MgY$_3$Ag$_4$ (P4/mmm), strontium replacing yttrium (site 3 of 3), 1 of 12 replaced by GGA-PBEsol -> substitution energy 0.51 eV
Ca5GaGe2 (I4/mcm), Sb substituting for Ge, 1 in 8 by GGA-PBEsol -> substitution energy -0.57 eV
Sn4S4Se3Te (Cm), Ga substituting for Sn (site 3 of 3), 1 in 8 by MS0 (remark: doubtful: it includes the strain energy of another functional's geometry) -> substitution energy 0.53 eV
ZnAl (P4/mmm), cadmium replacing zinc, 1 of 16 replaced by r2SCAN meta-GGA -> substitution energy 0.54 eV
Zr5AlPb2 (C2/c), Ga substituting for Al, 1 in 4 by r2SCAN+SOC (remark: doubtful: it includes the strain energy of another functional's geometry) -> substitution energy -0.34 eV
WCrMn$_4$ (F$\bar{4}$3m), nickel replacing chromium, 1 of 4 replaced by HSE06 hybrid DFT (remark: doubtful: it includes the strain energy of another functional's geometry) -> substitution energy -1.58 eV
Pt$_9$CuSn$_2$ (P4/mmm), gold replacing platinum (site 4 of 4), 1 of 18 replaced by PET-OMat-S (machine-learned potential) -> substitution energy 0.25 eV
ScCuHfSe$_4$ (Imma), cobalt replacing copper, 1 of 4 replaced by r2SCAN+rVV10 -> substitution energy 0.61 eV